Task: estimate the HSE06 on r2SCAN geometries result for an O vacancy (charge +1; the missing O was bonded to 1 In, 1 Ga and 1 Zn; nearest metals In at 1.9 Å, Zn at 2.1 Å, Ga at 2.3 Å, In at 3.0 Å and In at 3.4 Å) in amorphous-phase InGaZnO4 (remark: not checked against measurements; a learned potential made the glass; it may ionize in a larger cell; this form is never the stable one in HSE06).
Answer: overall ESR hyperfine broadening from In, Ga and H nuclei (standard deviation σ) 393.1 mT, root-mean-square width of the entire electron spin resonance spectrum arising from indium, gallium and hydrogen hyperfine interactions (neglecting the nucleus that broadens it most) 21.4 mT and spin delocalization (participation ratio, fraction of the ~170-atom cell) 0.048